Simulation summary

r²SCAN+D4 run on C14N2H6SeO [P1, triclinic] (remark: doubtful) finished: average electron effective mass = 0.48 mₑ